DFT results

methylated amorphous SiO2 with 2.8 Si-CH3/nm² and 1.4 OH/nm² (model of SiOCH), dicarbonyl(cyclopentadienyl)(ethyl)ruthenium adsorbed, 1.45 nm² supercell | HSE06-D3(BJ)//r2SCAN+rVV10 (remark: not checked against measurements; one patch of a glass that a learned potential made; the slab may have a lower form) | molecular adsorption energy (negative if bound): -0.85 eV
bare Ru(0001) slab, tetrakis(dimethylamido)hafnium adsorbed on a full inhibitor layer of methoxytrimethylsilane (bound by SiMe3(OMe) → SiC4H11O* + ½ H2; 2.5 per nm²), 1.57 nm² supercell | r2SCAN+rVV10 (remark: not checked against measurements) | molecular adsorption energy (negative if bound): -0.74 eV
bare W(110) slab, tetraisopropoxohafnium adsorbed on a full inhibitor layer of acetylacetone (enol) (bound by Hacac → C5H7O2* + ½ H2; 2.7 per nm²), less one molecule per cell,, 1.48 nm² supercell | optB88-vdW//r2SCAN+rVV10 (remark: not checked against measurements) | molecular adsorption energy (negative if bound): -1.42 eV
amorphous Al2O3 with 7.2 OH per nm², MoO2Cl2 adsorbed on a full inhibitor layer of CF3C2H4SH (bound by CF3C2H4SH + OH* → C3H4SF3* + H2O; 2.7 per nm²), 1.11 nm² cell | ωB97M-V//r2SCAN+rVV10 (remark: not checked against measurements; one patch of a glass that a learned potential made; the slab has a lower form) | molecular adsorption energy (negative if bound): -1.35 eV
β-Si3N4(0001) with 6.0 OH and 6.0 NH per nm², (cyclopentadienyl)trimethoxohafnium adsorbed, 1.50 nm² cell | r2SCAN+rVV10 (remark: not checked against measurements; the slab has a lower form) | molecular adsorption energy (negative if bound): -1.26 eV
clean TiN(100) surface, tricarbonyl(trimethylenemethane)ruthenium adsorbed on a full inhibitor layer of pivalic acid (bound by tBuCOOH → C5H9O2* + ½ H2; 3.9 per nm²), less one molecule per cell,, 1.78 nm² supercell | optB88-vdW//r2SCAN+rVV10 (remark: not checked against measurements) | molecular adsorption energy (negative if bound): -0.58 eV
OH-terminated amorphous HfO2 (6.7 OH nm⁻²), H2O adsorbed on a full inhibitor layer of acetic acid (bound by AcOH + OH* → C2H3O2* + H2O; 6.7 per nm²), 1.19 nm² supercell | HSE06-D3(BJ)//r2SCAN+rVV10 (remark: r2SCAN+rVV10 missed its lab check on layers' densities and losses; one patch of a glass that a learned potential made) | molecular adsorption energy (negative if bound): -0.59 eV